Crystal; Space group; Functional; Remark; Result
ZrAuIn; P6_3/mmc; LDA; -; DOS near E_F (about ±0.2 eV) 0.376 states/eV per atom
RuIrGeSi; P4mm; SG4; -; "DOS near E_F (about ±0.2 eV) 0.481 states/eV per atom; Fermi velocity averaged over the Fermi surface 4.877 10⁵ m/s"
Re3SnGe2; P6/mmm; HSE12s; doubtful; DOS near E_F (about ±0.2 eV) 0.638 states/eV per atom
Sc2TiN2; R-3m; HSE03+SOC; -; DOS near E_F (about ±0.2 eV) 0.354 states/eV per atom